Computed values

According to HSE06 on r2SCAN geometries, fluorine-doped P6₃mc ZnO with 2.08% substitution on the oxygen sublattice (8.8×10²⁰ dopant atoms/cm³) (non-SOC calculation, ordered array of neutral impurities, host at its undoped r2SCAN lattice constants) (remark: not checked against measurements) has an electron Fermi energy referenced to the conduction band edge of 1.026 eV. At the HSE06 on r2SCAN geometries level, ZnO (P63mc) with Hf on 6.25% of the Zn sites (2.6×10²¹ cm⁻³) (periodic array of neutral dopants, at the undoped r2SCAN lattice, no spin-orbit coupling) (remark: not checked against measurements) shows an electron Fermi energy referenced to the conduction band edge of 2.538 eV. At the TASK on r2SCAN geometries level, 3C-SiC (space group F-43m) with 0.926% of the C atoms replaced by N (4.5×10²⁰ cm⁻³) (non-SOC calculation, ordered array of neutral impurities, host at its undoped r2SCAN lattice constants) (remark: not checked against measurements) shows a height of the Fermi level above the conduction band bottom for rigid-band doping of the pure crystal to the same free-electron density of 0.324 eV and a density of states at EF with the host bands unperturbed and EF shifted to give the same electron concentration of 2.2e+21 per eV per cm³. According to TASK on r2SCAN geometries, Te-doped InAs (F-43m, 2.8×10²⁰ cm⁻³, 1.56% of As sites substituted) (neutral dopants in a periodic supercell, lattice constants fixed at the undoped r2SCAN+rVV10 values, without SOC) (remark: not checked against measurements; the sampled k-points may miss some valleys) has an EF relative to the CB edge (undoped host, equal number of excess electrons, jellium countercharge) of 1.133 eV. According to TASK on r2SCAN geometries, P-substituted 3C-SiC (F-43m) at a doping level of 1.8×10²¹ atoms/cm³ (3.7% of C lattice positions) (non-SOC calculation, ordered array of neutral impurities, host at its undoped r2SCAN lattice constants) (remark: not checked against measurements) has a height of the Fermi level above the conduction band bottom for rigid-band doping of the pure crystal to the same free-electron density of 0.761 eV and a density of states at EF with the host bands unperturbed and EF shifted to give the same electron concentration of 4e+21 per eV per cm³. According to r²SCAN, P-substituted 3C-SiC (F-43m) at a doping level of 1.5×10²¹ atoms/cm³ (3.12% of Si lattice positions) (non-SOC calculation, ordered array of neutral impurities, host at its undoped r2SCAN lattice constants) (remark: not checked against measurements) has a height of the Fermi level above the conduction band bottom for rigid-band doping of the pure crystal to the same free-electron density of 0.643 eV and a density of states at EF with the host bands unperturbed and EF shifted to give the same electron concentration of 4e+21 per eV per cm³. At the HSE06 on r2SCAN geometries level, Bi-substituted 3C-SiC (F-43m) at a doping level of 1.8×10²¹ atoms/cm³ (3.7% of Si lattice positions) (non-SOC calculation, ordered array of neutral impurities, host at its undoped r2SCAN lattice constants) (remark: not checked against measurements) shows an electron Fermi energy referenced to the conduction band edge of 0.728 eV. At the LAK on r2SCAN geometries level, germanium (space group Fd-3m) substitutionally doped with tellurium to 8.1×10²⁰ atoms/cm³ (1.85 atomic percent) (periodic charge-neutral doping, pristine r2SCAN lattice constants, SOC not included, using the L-valley conduction band edge) (remark: not checked against measurements; the sampled k-points may miss some valleys) shows an EF relative to the CB edge (undoped host, equal number of excess electrons, jellium countercharge) of 0.514 eV.